crystal  symmetry  case  theory  result
Br1 P1 Zn2  R3m  sheet, layer count 1  PET-OMAD-S+D3(BJ) (machine-learned potential)  cleavage energy 0.5 J/m2
Cd3 Hg3 S3 Se2 Te1 (10-10) surface  P31m  6.4-Å-thick slab  DFT-PBEsol  calculated smallest direct gap 1.484 eV